Relaxed structures from a DFT study of these cases:
- Si on Ga's site with added H near the interface of Si3N4 on the polar faces of GaN
- Si on Ga's site near the interface of Si3N4 on the polar faces of GaN

They can include metastable forms and reference structures, such as a clean host or a free molecule. Learned potentials proposed many of the starting structures, and made any amorphous part.

A periodic cell (Ga74H22N146Si51, charge +2), relaxed in r2SCAN:
293
Lattice="11.4786 0 0 -0.4415 11.4701 0 -0.2932 -0.2245 23.9293" pbc="T T T"
H 7.231 10.304 0.018
N 10.153 1.231 0.445
N 0.029 6.625 0.548
N 9.178 4.4 0.687
N 6.989 1.967 0.804
N 3.835 2.713 0.839
N 0.756 3.562 0.836
N 6.127 4.978 0.764
N 2.162 8.855 0.846
N 10.536 9.635 0.788
N 4.299 11.086 0.788
N 1.677 0.428 0.866
N 3.049 5.774 0.892
N 8.295 7.349 0.922
N 5.256 8.079 0.9
N 7.412 10.403 1.007
Ga 8.735 2.498 1.245
Ga 10.124 7.834 1.327
Ga 9.224 10.974 1.302
Ga 6.528 0.273 1.438
Ga 3.372 0.902 1.442
Ga 0.391 1.68 1.352
Ga 5.686 3.172 1.403
Ga 10.943 4.868 1.411
Ga 4.753 6.257 1.402
Ga 1.775 7.029 1.365
Ga 0.836 10.177 1.39
Ga 2.574 4.074 1.458
Ga 7.841 5.554 1.456
Ga 6.997 8.614 1.545
Ga 3.911 9.337 1.5
N 0.344 1.744 3.337
N 8.792 2.503 3.275
N 10.96 4.824 3.336
N 10.096 7.843 3.299
N 9.211 10.939 3.291
N 6.535 0.196 3.398
N 3.472 0.95 3.398
N 5.65 3.258 3.372
N 2.562 3.991 3.407
N 7.873 5.544 3.383
N 4.82 6.309 3.38
N 1.69 7.089 3.376
N 3.904 9.359 3.436
N 0.813 10.117 3.387
N 7.005 8.612 3.455
Ga 7.011 1.996 3.949
Ga 3.032 5.79 3.948
Ga 10.509 9.642 3.943
Ga 1.678 0.465 3.955
Ga 10.084 1.235 3.985
Ga 3.9 2.732 4.02
Ga 0.794 3.508 3.992
Ga 9.205 4.263 3.98
Ga 6.104 5.022 4.016
Ga -0.071 6.592 3.985
Ga 8.345 7.328 4.003
Ga 5.242 8.069 4.032
Ga 2.118 8.857 4.027
Ga 7.452 10.425 3.997
Ga 4.346 11.171 4.03
N 1.683 0.481 5.942
N 7.007 1.988 5.932
N 9.207 4.27 5.946
N 3.036 5.777 5.927
N -0.096 6.565 5.94
N 10.496 9.641 5.913
N 10.088 1.217 5.962
N 3.902 2.735 5.98
N 0.801 3.514 5.962
N 6.116 5.027 5.969
N 8.34 7.335 5.956
N 5.252 8.074 5.975
N 7.445 10.407 5.964
N 4.349 11.182 5.979
N 2.128 8.866 6.065
Ga 1.684 6.988 6.501
Ga 3.983 9.392 6.518
Ga 0.742 10.205 6.525
Ga 6.565 0.218 6.592
Ga 3.442 0.966 6.614
Ga 0.367 1.74 6.621
Ga 8.758 2.488 6.584
Ga 5.672 3.239 6.588
Ga 2.576 4.003 6.593
Ga 10.964 4.778 6.594
Ga 7.88 5.55 6.567
Ga 4.786 6.288 6.589
Ga 10.093 7.87 6.573
Ga 7.019 8.616 6.578
Ga 9.199 10.912 6.606
N 8.759 2.489 8.546
N 5.662 3.235 8.548
N 7.879 5.575 8.524
N 4.777 6.288 8.546
N 1.686 7.027 8.494
N 10.108 7.898 8.529
N 7.004 8.615 8.542
Ga 2.142 8.844 8.502
N 3.941 9.364 8.494
N 6.543 0.191 8.562
N 3.433 0.954 8.579
N 0.385 1.721 8.605
N 2.572 4.011 8.559
N 10.988 4.8 8.567
N 0.783 10.156 8.553
N 9.218 10.894 8.584
Ga 9.196 4.29 9.13
Ga -0.085 6.609 9.143
Ga 8.35 7.356 9.125
Ga 5.237 8.068 9.142
Ga 10.083 1.217 9.201
Ga 6.988 1.979 9.187
Ga 3.893 2.743 9.216
Ga 0.83 3.51 9.241
Ga 6.121 5.014 9.157
Ga 3.015 5.783 9.196
Ga 7.437 10.399 9.19
Ga 4.316 11.147 9.176
Ga 1.699 0.436 9.288
Ga 10.531 9.647 9.27
H 2.018 9.03 10.446
N 10.06 1.206 11.148
N 9.191 4.337 11.056
N 6.141 5.005 11.112
N 2.971 5.811 11.143
N -0.166 6.751 11.114
N 8.492 7.426 11.09
N 5.258 8.047 11.08
N 4.268 11.091 11.11
N 6.988 1.968 11.156
N 3.883 2.75 11.173
N 0.811 3.547 11.242
N 7.417 10.395 11.161
N 1.674 0.388 11.275
N 2.15 8.851 11.43
N 10.508 9.579 11.366
Ga 6.466 0.173 11.721
Ga 8.769 2.549 11.704
Ga 10.936 4.869 11.667
Ga 7.877 5.612 11.73
Ga 4.781 6.254 11.716
Ga 7.01 8.596 11.71
Ga 5.659 3.218 11.785
Si 10.081 7.887 11.757
Ga 4 9.311 11.825
Ga 3.463 0.953 11.873
Ga 0.335 1.716 11.864
Ga 2.596 4.042 11.938
Ga 1.657 7.02 11.866
Ga 9.094 10.985 11.905
Ga 0.885 10.132 12.163
H 3.661 1.075 13.442
H 0.219 1.512 13.399
N 6.098 0.006 13.55
N 8.953 2.939 13.55
N 9.992 7.764 13.489
N 10.794 5.188 13.589
N 8.08 5.763 13.638
N 5 6.099 13.604
N 6.976 8.262 13.579
N 2.943 4.276 13.799
N 1.403 7.112 13.76
N 4.063 8.687 13.773
N 9.032 -0.029 13.936
N 5.573 3.127 13.868
H -0.021 4.512 14.017
N 1.542 9.796 14.017
H 6.545 3.38 14.089
Si 9.146 4.555 14.095
Si 8.383 7.406 14.137
Si 5.491 7.597 14.213
H 4.266 9.608 14.195
Si -0.209 6.808 14.266
Si 4.547 4.642 14.367
H 0.45 2.642 14.467
Si 2.382 8.322 14.521
H 9.324 10.952 14.507
Si 5.615 1.331 14.606
Si 6.957 11.168 14.621
Si 8.845 1.707 14.721
N 0.545 3.4 15.147
N 7.269 1.365 15.283
Si 2.17 3.9 15.274
Si 0.892 10.595 15.309
N 1.515 0.802 15.521
N 10.666 10.634 15.704
N 3.368 2.734 15.844
N 9.201 4.316 15.754
N 8.493 7.883 15.819
N 4.659 0.453 15.905
N 10.101 1.828 15.913
N 5.705 7.636 15.914
N 6.584 10.164 15.919
N -0.402 6.797 15.997
N 4.704 4.829 16.09
Si 10.615 3.451 16.184
N 2.807 8.032 16.187
Si -0.107 0.797 16.309
Si 3.021 1.175 16.289
H 9.031 5.098 16.375
N 1.947 5.256 16.392
Si 7.048 8.587 16.442
Si 9.802 7.589 16.904
Si 4.385 7.916 16.918
N 1.289 10.021 16.931
Si 5.274 10.857 16.931
Si 4.535 3.337 16.99
H 6.436 2.07 17.084
Si 3.44 5.388 17.21
Si 0.497 5.749 17.156
Si -0.367 10.193 17.333
N 4.253 9.567 17.534
N 11.074 4.208 17.614
Si 2.516 9.159 17.633
N 5.692 2.355 17.725
H 6.808 6.034 17.836
N 2.597 1.345 17.933
N -0.144 0.315 18.023
N 10.293 8.908 17.951
N 9.391 6.428 18.077
N 4.065 6.688 18.107
N 7.099 8.758 18.15
N 6.853 0.111 18.173
N 3.486 3.994 18.197
H 2.07 0.596 18.355
N 0.601 6.749 18.581
H 8.72 2.137 18.707
Si 7.923 5.98 18.795
Si 2.669 2.722 18.945
Si 7.374 10.353 18.887
N 9.645 2.2 19.125
Si 10.061 3.878 19.061
Si 5.908 1.264 19.16
N 8.356 4.418 19.336
Si 10.358 0.679 19.437
Si 10.563 6.505 19.369
N 2.112 8.837 19.352
N 8.978 10.665 19.511
Si 6.503 8.114 19.723
Si 10.104 9.286 19.662
Si 4.277 6.265 19.835
Si 1.602 7.256 19.949
N 4.976 -0.079 19.955
N 1.295 3.016 19.97
N 3.816 2.288 20.122
N 10.931 4.973 20.075
N 5.427 4.89 20.169
N 7.498 6.849 20.248
N 2.562 5.848 20.271
N 9.896 7.756 20.32
N 4.895 7.913 20.274
N 6.639 9.743 20.318
N 6.403 2.463 20.373
Si 7.115 4.029 20.439
N 2.142 0.308 20.513
Si 1.126 4.643 20.617
N -0.03 9.878 20.607
Si 1.716 10.053 20.599
Si 3.775 0.728 20.802
Si 4.897 3.356 20.76
Si 4.78 9.723 20.811
N 10.988 0.925 21.144
Si 1.129 1.586 21.06
H -0.389 10.695 21.121
Si 8.692 7.36 21.475
H 0.163 8.224 21.526
N 0.703 7.359 21.565
N 3.137 9.865 21.688
Si 7.261 10.085 21.919
N 8.361 0.278 22.146
N 7.361 4.296 22.177
N 0.775 4.821 22.326
N 8.207 8.737 22.324
N 4.514 3.631 22.417
N 9.546 6.017 22.369
N 5.531 10.136 22.411
H 7.555 0.822 22.477
N 4.077 0.93 22.479
Si 9.798 1.253 22.499
N 1.673 2.289 22.544
N 10.117 3.027 22.521
H 5.491 6.119 22.568
Si -0.164 6.229 22.648
Si 8.966 4.389 22.837
Si 5.785 4.719 22.94
Si 3.427 2.399 23.045
Si 0.377 3.344 23.041
Si 4.051 10.817 22.963
H 10.184 9.401 23.694
H 7.944 7.273 23.839
H 4.995 7.918 23.809
H 1.929 8.632 23.752

A periodic cell (Ga74H22N146Si51, charge +2), relaxed in r2SCAN:
293
Lattice="11.4786 0 0 -0.4415 11.4701 0 -0.2932 -0.2245 23.9293" pbc="T T T"
H 7.226 10.303 0.023
N 10.154 1.233 0.445
N 0.027 6.629 0.546
N 9.179 4.405 0.689
N 1.681 0.432 0.847
N 6.987 1.966 0.808
N 3.835 2.714 0.845
N 0.757 3.566 0.841
N 6.125 4.981 0.769
N 2.161 8.855 0.834
N 10.532 9.635 0.785
N 4.298 11.091 0.785
N 3.051 5.774 0.878
N 8.297 7.354 0.93
N 5.256 8.077 0.899
N 7.409 10.404 1.011
Ga 8.733 2.499 1.245
Ga 10.128 7.838 1.342
Ga 9.223 10.973 1.307
Ga 6.522 0.273 1.448
Ga 0.396 1.678 1.354
Ga 5.685 3.173 1.409
Ga 10.945 4.874 1.418
Ga 4.747 6.261 1.416
Ga 1.777 7.029 1.363
Ga 0.835 10.181 1.38
Ga 3.368 0.901 1.453
Ga 2.577 4.082 1.466
Ga 7.839 5.558 1.457
Ga 3.91 9.338 1.493
Ga 6.99 8.615 1.553
N 0.348 1.735 3.34
N 8.789 2.5 3.273
N 10.959 4.826 3.345
N 10.096 7.842 3.315
N 9.21 10.935 3.296
N 6.524 0.192 3.407
N 3.466 0.943 3.41
N 5.646 3.257 3.376
N 2.563 3.997 3.415
N 7.865 5.543 3.382
N 4.807 6.313 3.395
N 1.684 7.085 3.359
N 3.9 9.359 3.419
N 0.809 10.117 3.363
N 6.991 8.61 3.463
Ga 1.674 0.444 3.978
Ga 10.083 1.232 3.982
Ga 7.005 1.991 3.95
Ga 3.894 2.728 4.023
Ga 0.796 3.501 3.988
Ga 9.199 4.261 3.973
Ga 6.094 5.024 4.018
Ga 3.016 5.801 3.976
Ga -0.06 6.596 4.005
Ga 8.336 7.33 3.999
Ga 2.113 8.856 4.017
Ga 10.522 9.647 3.957
Ga 7.447 10.423 3.998
Ga 5.22 8.08 4.054
Ga 4.335 11.152 4.052
N 6.999 1.978 5.934
N 9.2 4.266 5.939
N 8.321 7.336 5.949
N 10.52 9.648 5.929
N 1.678 0.442 5.967
N 10.084 1.216 5.96
N 3.894 2.732 5.983
N 0.804 3.496 5.956
N 6.108 5.025 5.973
N 3.011 5.797 5.959
N -0.079 6.571 5.971
N 5.217 8.089 6.001
N 2.118 8.861 5.983
N 7.444 10.405 5.964
N 4.332 11.149 6.006
Ga 10.077 7.879 6.542
Ga 6.549 0.201 6.587
Ga 3.436 0.955 6.613
Ga 0.372 1.717 6.612
Ga 8.752 2.48 6.576
Ga 5.665 3.232 6.582
Ga 2.572 4.011 6.587
Ga 10.967 4.765 6.559
Ga 7.875 5.549 6.556
Ga 4.776 6.291 6.589
Ga 1.702 7.073 6.583
Ga 6.993 8.62 6.568
Ga 3.884 9.363 6.605
Ga 0.798 10.139 6.609
Ga 9.205 10.906 6.595
N 8.754 2.482 8.544
N 5.662 3.226 8.546
N 10.979 4.761 8.538
N 7.879 5.57 8.519
N 10.072 7.904 8.499
N 6.989 8.619 8.536
N 6.536 0.185 8.561
N 3.431 0.95 8.581
N 0.384 1.711 8.601
N 2.576 4.005 8.562
N 4.777 6.278 8.553
N 1.675 7.06 8.57
N 3.876 9.339 8.561
N 0.803 10.117 8.612
N 9.207 10.896 8.576
Ga -0.134 6.576 8.994
Ga 9.192 4.28 9.113
Ga 6.123 5.003 9.138
Ga 8.327 7.36 9.104
Ga 5.225 8.072 9.126
Ga 10.084 1.213 9.188
Ga 6.986 1.968 9.179
Ga 3.896 2.73 9.208
Ga 0.838 3.493 9.22
Ga 3.006 5.781 9.179
Ga 2.129 8.833 9.215
Ga 10.522 9.652 9.24
Ga 7.431 10.398 9.18
Ga 4.309 11.132 9.164
Ga 1.695 0.42 9.276
H 0.529 7.402 10.938
N 9.238 4.354 11.046
N -0.291 6.794 11.03
N 10.073 1.212 11.139
N 6.192 4.972 11.1
N 3.061 5.744 11.145
N 8.448 7.437 11.084
N 5.262 8.033 11.073
N 4.273 11.085 11.108
N 7.008 1.962 11.153
N 3.908 2.724 11.171
N 0.844 3.537 11.23
N 2.148 8.762 11.211
N 7.419 10.399 11.158
N 1.688 0.37 11.267
N 10.49 9.585 11.349
Ga 6.468 0.17 11.72
Ga 8.789 2.557 11.691
Ga 10.989 4.849 11.658
Ga 7.907 5.61 11.716
Ga 4.882 6.228 11.7
Ga 6.986 8.614 11.709
Ga 3.966 9.297 11.748
Ga 5.679 3.2 11.781
Si 9.991 7.942 11.756
Ga 3.471 0.933 11.874
Ga 0.351 1.692 11.856
Ga 2.629 3.989 11.94
Ga 9.095 10.999 11.897
Ga 2.081 7.024 12.062
Ga 0.938 10.062 12.052
H 3.67 1.081 13.442
H 0.232 1.531 13.394
N 8.97 2.953 13.536
N 9.981 7.778 13.479
N 6.1 0.013 13.55
N 10.818 5.213 13.562
N 8.088 5.771 13.626
N 5.005 6.11 13.598
N 6.971 8.272 13.579
N 2.947 4.297 13.795
N 1.43 7.132 13.795
N 4.054 8.691 13.752
N 9.036 -0.014 13.929
N 5.578 3.137 13.864
H -0.002 4.539 14.011
N 1.546 9.807 13.977
H 6.549 3.39 14.088
Si 9.158 4.568 14.079
Si 8.372 7.412 14.139
H 4.271 9.635 14.119
Si -0.211 6.828 14.249
Si 5.486 7.613 14.21
Si 4.556 4.65 14.365
H 0.457 2.663 14.453
H 9.331 10.968 14.498
Si 5.617 1.34 14.603
Si 2.396 8.376 14.554
Si 6.963 11.184 14.619
Si 8.853 1.722 14.71
N 0.549 3.424 15.13
N 7.276 1.384 15.273
Si 2.176 3.915 15.273
Si 0.891 10.616 15.27
N 1.519 0.82 15.504
N 9.218 4.338 15.737
N 10.669 10.649 15.681
N 3.371 2.747 15.837
N 8.49 7.89 15.816
N 4.663 0.467 15.903
N 10.109 1.844 15.901
N 5.7 7.657 15.91
N 6.591 10.181 15.919
N -0.398 6.814 15.979
N 4.71 4.841 16.086
Si 10.624 3.466 16.175
N 2.812 8.052 16.2
Si -0.102 0.809 16.298
Si 3.022 1.188 16.282
H 9.042 5.116 16.361
N 1.955 5.274 16.384
Si 7.048 8.602 16.44
Si 9.804 7.601 16.897
Si 4.391 7.935 16.93
N 1.295 10.034 16.898
Si 5.28 10.876 16.932
Si 4.539 3.349 16.987
H 6.442 2.087 17.085
Si 0.502 5.764 17.148
Si 3.446 5.402 17.209
Si -0.36 10.203 17.311
N 4.256 9.588 17.536
N 11.081 4.223 17.605
Si 2.518 9.186 17.631
N 5.695 2.369 17.722
H 6.815 6.043 17.827
N 2.593 1.36 17.924
N 10.299 8.922 17.937
N -0.139 0.322 18.007
N 9.397 6.437 18.067
N 4.073 6.699 18.107
N 7.098 8.771 18.146
N 6.855 0.128 18.172
N 3.487 4.005 18.191
H 2.064 0.612 18.347
N 0.604 6.764 18.57
H 8.723 2.149 18.711
Si 7.927 5.99 18.789
Si 2.674 2.733 18.943
Si 7.375 10.368 18.885
N 9.655 2.211 19.11
Si 10.066 3.89 19.055
Si 5.906 1.28 19.162
N 8.361 4.429 19.334
N 2.109 8.855 19.343
Si 10.365 0.69 19.429
Si 10.568 6.517 19.363
N 8.982 10.677 19.5
Si 6.506 8.126 19.722
Si 10.107 9.299 19.652
Si 4.281 6.276 19.838
Si 1.603 7.271 19.944
N 4.978 -0.069 19.953
N 1.303 3.028 19.969
N 3.831 2.294 20.108
N 10.938 4.986 20.067
N 5.428 4.9 20.168
N 7.501 6.859 20.24
N 2.563 5.862 20.265
N 9.895 7.769 20.309
N 4.898 7.925 20.272
N 6.644 9.755 20.316
N 6.41 2.475 20.372
Si 7.119 4.043 20.441
N 2.144 0.322 20.507
Si 1.129 4.655 20.618
N -0.029 9.891 20.599
Si 1.717 10.068 20.597
Si 3.778 0.738 20.8
Si 4.901 3.365 20.762
Si 4.782 9.736 20.81
N 10.99 0.936 21.138
Si 1.131 1.598 21.06
H -0.39 10.704 21.116
Si 8.695 7.37 21.471
H 0.16 8.232 21.519
N 0.701 7.368 21.557
N 3.138 9.877 21.682
Si 7.262 10.095 21.92
N 8.363 0.287 22.142
N 7.361 4.308 22.178
N 0.774 4.83 22.324
N 8.208 8.746 22.318
N 4.514 3.637 22.417
N 9.547 6.026 22.361
N 5.531 10.147 22.407
H 7.558 0.83 22.478
N 4.079 0.94 22.476
Si 9.8 1.261 22.501
N 1.675 2.3 22.543
N 10.119 3.035 22.521
H 5.489 6.124 22.57
Si -0.164 6.238 22.649
Si 8.967 4.397 22.84
Si 5.782 4.726 22.947
Si 0.379 3.353 23.046
Si 4.051 10.827 22.964
Si 3.427 2.405 23.052
H 1.929 8.628 23.741
H 10.167 9.393 23.692
H 7.949 7.281 23.847
H 4.998 7.904 23.808

A periodic cell (Ga74H22N146Si51, charge +1, net moment 1 μB), relaxed in r2SCAN:
293
Lattice="11.4786 0 0 -0.4415 11.4701 0 -0.2932 -0.2245 23.9293" pbc="T T T"
H 7.247 10.298 0.02
N 10.161 1.226 0.447
N 0.033 6.622 0.544
N 9.183 4.397 0.687
N 1.687 0.426 0.842
N 6.995 1.96 0.801
N 3.841 2.707 0.841
N 0.763 3.559 0.838
N 6.134 4.974 0.767
N 2.17 8.85 0.829
N 10.54 9.629 0.781
N 4.306 11.085 0.783
N 3.059 5.767 0.868
N 8.305 7.347 0.926
N 5.266 8.072 0.892
N 7.419 10.398 1.009
Ga 8.739 2.493 1.251
Ga 10.135 7.833 1.341
Ga 9.233 10.966 1.313
Ga 6.532 0.267 1.446
Ga 0.404 1.672 1.358
Ga 5.693 3.165 1.408
Ga 10.95 4.866 1.416
Ga 4.755 6.254 1.411
Ga 1.786 7.022 1.358
Ga 0.843 10.175 1.38
Ga 3.374 0.895 1.451
Ga 2.584 4.076 1.464
Ga 7.847 5.552 1.46
Ga 3.919 9.331 1.49
Ga 7 8.608 1.551
N 0.357 1.732 3.339
N 8.797 2.496 3.274
N 10.967 4.82 3.338
N 1.696 7.08 3.348
N 10.106 7.838 3.307
N 9.221 10.93 3.296
N 6.536 0.188 3.401
N 3.474 0.938 3.404
N 5.655 3.251 3.372
N 2.57 3.99 3.409
N 7.876 5.538 3.382
N 4.819 6.306 3.384
N 3.913 9.354 3.413
N 0.818 10.113 3.359
N 7.006 8.605 3.458
Ga 1.683 0.441 3.981
Ga 10.092 1.228 3.988
Ga 7.014 1.987 3.956
Ga 3.902 2.722 4.025
Ga 0.803 3.499 3.995
Ga 9.211 4.258 3.982
Ga 6.104 5.018 4.019
Ga 3.028 5.795 3.97
Ga -0.05 6.59 3.999
Ga 8.35 7.324 4.005
Ga 5.236 8.072 4.048
Ga 2.124 8.851 4.013
Ga 10.532 9.639 3.963
Ga 7.458 10.418 4.002
Ga 4.346 11.151 4.047
N 7.008 1.976 5.934
N 9.214 4.265 5.941
N 3.027 5.79 5.941
N -0.066 6.565 5.947
N 10.53 9.636 5.929
N 1.687 0.444 5.961
N 10.094 1.212 5.958
N 3.902 2.726 5.98
N 0.807 3.499 5.959
N 6.117 5.019 5.967
N 8.341 7.33 5.951
N 5.24 8.08 5.987
N 2.135 8.859 5.972
N 7.456 10.402 5.961
N 4.346 11.154 5.994
Ga 6.562 0.198 6.594
Ga 3.443 0.95 6.621
Ga 0.38 1.718 6.62
Ga 8.763 2.48 6.582
Ga 5.672 3.229 6.589
Ga 2.58 4.009 6.588
Ga 10.978 4.78 6.585
Ga 7.883 5.544 6.563
Ga 4.786 6.287 6.59
Ga 1.71 7.059 6.566
Ga 10.104 7.861 6.563
Ga 7.014 8.613 6.574
Ga 3.913 9.362 6.58
Ga 0.81 10.138 6.605
Ga 9.218 10.9 6.602
N 8.758 2.484 8.541
N 5.661 3.224 8.548
N 7.879 5.563 8.517
N 4.786 6.278 8.544
N 1.704 7.048 8.52
N 10.108 7.879 8.509
N 7.02 8.614 8.536
N 3.926 9.345 8.519
N 6.551 0.182 8.563
N 3.433 0.943 8.587
N 0.388 1.716 8.602
N 2.581 4.002 8.551
N 10.987 4.792 8.553
N 0.824 10.115 8.596
N 9.226 10.892 8.572
Ga 9.2 4.284 9.123
Ga -0.07 6.603 9.121
Ga 8.357 7.345 9.111
Ga 5.252 8.067 9.125
Ga 2.175 8.818 9.109
Ga 10.086 1.212 9.192
Ga 6.99 1.969 9.185
Ga 3.89 2.729 9.217
Ga 0.835 3.511 9.218
Ga 6.122 5.004 9.151
Ga 3.015 5.778 9.186
Ga 10.544 9.632 9.246
Ga 7.453 10.396 9.191
Ga 4.32 11.129 9.17
Ga 1.69 0.414 9.295
N 10.057 1.227 11.138
N 9.191 4.333 11.052
N 6.143 4.988 11.109
N 2.985 5.807 11.139
N -0.169 6.74 11.097
N 8.482 7.397 11.078
N 5.299 8.028 11.066
N 2.291 8.723 11.069
N 4.266 11.084 11.112
N 6.983 1.961 11.156
N 3.877 2.739 11.176
N 0.82 3.588 11.209
N 7.428 10.403 11.168
N 1.656 0.416 11.285
H 1.684 9.509 11.273
N 10.452 9.529 11.268
Ga 6.464 0.164 11.721
Ga 8.76 2.551 11.703
Ga 10.936 4.882 11.65
Ga 7.873 5.604 11.722
Ga 4.792 6.248 11.703
Si 10.074 7.871 11.72
Ga 7.031 8.597 11.697
Ga 0.326 1.789 11.832
Ga 5.651 3.208 11.777
Ga 1.66 7.048 11.816
Ga 4.011 9.279 11.758
Ga 3.45 0.933 11.877
Ga 2.603 4.051 11.926
Ga 9.117 10.997 11.92
Ga 0.353 10.533 12.518
H 3.699 1.09 13.448
H 0.228 1.678 13.377
N 9.996 7.773 13.464
N 6.09 0.01 13.553
N 8.939 2.946 13.553
N 10.797 5.193 13.581
N 8.085 5.77 13.635
N 5.009 6.098 13.596
N 6.984 8.269 13.572
N 1.404 7.139 13.719
N 4.067 8.68 13.735
N 2.941 4.28 13.797
N 5.565 3.132 13.862
N 9.006 -0.004 13.961
H -0.015 4.523 14.008
N 1.582 9.812 14.027
H 6.538 3.378 14.082
Si 9.148 4.561 14.089
Si 8.39 7.415 14.123
H 4.269 9.614 14.127
Si -0.204 6.821 14.24
Si 5.498 7.6 14.193
Si 4.548 4.646 14.358
H 0.444 2.669 14.452
Si 2.395 8.331 14.494
H 9.306 10.97 14.504
Si 5.588 1.336 14.594
Si 6.941 11.187 14.632
Si 8.826 1.718 14.729
N 0.547 3.407 15.157
N 7.242 1.385 15.291
Si 2.171 3.904 15.27
Si 0.91 10.59 15.326
N 1.512 0.803 15.523
N 10.677 10.625 15.719
N 3.366 2.736 15.844
N 9.205 4.324 15.751
N 8.501 7.895 15.809
N 4.648 0.451 15.911
N 10.095 1.832 15.915
N 5.71 7.642 15.899
N 6.578 10.171 15.922
N -0.393 6.808 15.981
N 4.705 4.83 16.085
Si 10.615 3.455 16.182
N 2.816 8.036 16.17
Si -0.112 0.795 16.302
Si 3.017 1.178 16.29
H 9.041 5.11 16.369
N 1.951 5.262 16.388
Si 7.051 8.593 16.431
Si 9.81 7.6 16.892
Si 4.39 7.917 16.903
Si 5.268 10.859 16.929
Si 4.535 3.339 16.985
N 1.303 10.032 16.953
H 6.425 2.064 17.071
Si 0.498 5.756 17.145
Si 3.443 5.392 17.204
Si -0.356 10.2 17.346
N 4.259 9.561 17.538
N 11.073 4.215 17.612
Si 2.526 9.152 17.632
N 5.691 2.357 17.721
H 6.813 6.037 17.826
N 2.594 1.352 17.934
N -0.143 0.324 18.026
N 10.301 8.911 17.954
N 9.396 6.436 18.067
N 4.069 6.692 18.101
N 7.104 8.76 18.143
N 6.855 0.114 18.172
N 3.487 3.998 18.194
H 2.066 0.603 18.356
N 0.605 6.752 18.575
H 8.722 2.143 18.71
Si 7.928 5.986 18.785
Si 2.67 2.728 18.944
Si 7.376 10.355 18.881
N 9.645 2.205 19.129
Si 10.064 3.883 19.057
Si 5.912 1.269 19.155
N 8.358 4.423 19.331
Si 10.36 0.684 19.439
Si 10.566 6.51 19.362
N 2.118 8.833 19.354
N 8.98 10.668 19.511
Si 6.506 8.117 19.716
Si 10.105 9.288 19.662
Si 4.28 6.267 19.829
Si 1.604 7.256 19.948
N 4.977 -0.074 19.951
N 1.294 3.018 19.968
N 3.815 2.294 20.123
N 10.932 4.979 20.072
N 5.429 4.893 20.166
N 7.501 6.851 20.239
N 2.564 5.848 20.268
N 9.898 7.757 20.318
N 4.899 7.915 20.27
N 6.641 9.745 20.313
N 6.406 2.468 20.367
Si 7.118 4.035 20.436
N 2.145 0.309 20.512
Si 1.125 4.645 20.616
N -0.026 9.879 20.605
Si 1.722 10.053 20.597
Si 3.778 0.733 20.799
Si 4.9 3.36 20.76
Si 4.783 9.727 20.806
N 10.991 0.925 21.146
Si 1.132 1.588 21.06
H -0.383 10.697 21.117
Si 8.693 7.358 21.472
H 0.166 8.223 21.525
N 0.704 7.357 21.563
N 3.142 9.867 21.684
Si 7.263 10.085 21.916
N 8.365 0.276 22.148
N 7.365 4.296 22.174
N 0.774 4.821 22.323
N 8.207 8.735 22.317
N 4.52 3.63 22.417
N 9.546 6.016 22.364
N 5.535 10.139 22.404
H 7.564 0.815 22.499
N 4.083 0.932 22.475
Si 9.804 1.251 22.507
N 1.679 2.293 22.541
N 10.122 3.026 22.522
H 5.497 6.114 22.568
Si -0.164 6.228 22.65
Si 8.97 4.386 22.839
Si 5.789 4.716 22.946
Si 3.432 2.398 23.049
Si 0.383 3.343 23.045
Si 4.056 10.82 22.962
H 1.937 8.625 23.736
H 10.176 9.391 23.689
H 7.956 7.27 23.844
H 5.009 7.901 23.802
